DFT results

According to DFT-PBE, tetragonal Ga$_2$AsP (P$\bar{4}$m2, no. 115) ((3,3) superlattice) has a theoretical energy band gap of 0.78 eV. Experimentally, GaP0.5As0.5 (alloy, F-43m) has a band gap of 2.05 eV. At the r2SCAN+rVV10 level, an ultrathin sheet of PbBr$_2$ shows an electron affinity of 4.10 eV. According to PBE+D3(BJ), rhombohedral Mo$_2$S$_2$TeSe (R3m, no. 160) ((1,1) superlattice) has a K$_0$ of 60 GPa. At the AM05 level, tetragonal AgCuIn$_2$Se$_2$S$_2$ (P$\bar{4}$, no. 81) ((2,2) superlattice) shows a volume of 24.6 Å³/atom. At the DFT (r2SCAN) level, monoclinic Co$_2$NiCu (P2/m, no. 10) shows a density of states N(E) averaged over approximately E$_F$ ± 0.4 eV of 0.906 states/eV per atom, a spin polarisation near the Fermi level of -70.15 % and a largest local spin magnetic moment μ$_{spin}$ of 1.908 μ_B. At the PBE+D3(BJ) level, a sheet of InSe shows a formation energy per atom of -0.41 eV/atom. At the PW91 level, tetragonal Y$_2$PtAuZn$_2$ (P4mm, no. 99) ((1,1) superlattice) shows a volume of 20.2 Å³/atom. According to optB88-vdW, antiperovskite Y$_3$AlC has a formation energy per atom of -0.53 eV/atom. At the optB88-vdW level, an ultrathin sheet of ZrTe$_2$ (2L, θ = 180°, Te atop Te) shows a vacuum work function of 5.01 eV. At the DFT-PBE level, orthorhombic CaCl2 (Pnnm) shows a theoretical energy band gap of 5.45 eV. In experiments on it, the band gap is 10.5 eV (single crystal, XPS and quantum yield). At the DFT-PBE level, tetragonal Y$_2$TaNbO$_8$ (P$\bar{4}$m2, no. 115) ((2,2) superlattice) (remark: doubtful: it includes the strain energy of another functional's geometry) shows a formation energy per atom of -3.15 eV/atom. According to DFT-PBEsol, hexagonal NbSiC$_2$ (P6$_3$mc, no. 186) has a volume of 12.2 Å³/atom. According to HSE06@PBE, a sheet of GaS (two layers, turned 180°, S over Ga) has an electron affinity of 3.67 eV. According to DFT-PBEsol, trigonal Mg$_2$LiAu (P$\bar{3}$m1, no. 164) ((3,3) superlattice) has a formation energy per atom of -0.38 eV/atom. At the rev-vdW-DF2 level, an ultrathin sheet of CdBr$_2$ shows a unit-cell edge length a of 4.001 angstrom, a mean NN distance of 2.801 angstrom and a distance between the outermost atomic planes of 3.167 angstrom. At the vdW-DF-C09 level, an ultrathin sheet of WSeTe (2L, θ = 180°, Te atop Se) (remark: doubtful) shows an ionization potential (IP) of 5.51 eV.